Simulation summary

## θ-Al2O3 [No. 12], F_O–F_O complex, charge -1, spin 1/2, on the O site with 3 Al at a mean 1.83 Å and the O site with 3 Al at a mean 1.79 Å, about C1 symmetry, nucleus: O with 3 Al at 1.79 to 1.84 Å, 3.36 Å from the atom with the most spin
r2SCAN on HSE06 geometries results
¹⁷O NQCC: 2.59 MHz
N↑ − N↓ in the atom's Voronoi cell: 0.035 electrons

## monoclinic HfO2 [P21/c], F on O's site next to La on Hf's site, charge +1, spin 1/2, on the O site with 3 Hf at a mean 2.08 Å, about C1 symmetry, nucleus: O with 1 O at 2.09 Å and 4 Hf at 2.21 to 2.46 Å, 2.09 Å from the atom with the most spin
r2SCAN on HSE06 geometries results
¹⁷O NQCC: -6.47 MHz
N↑ − N↓ in the atom's Voronoi cell: 0.425 electrons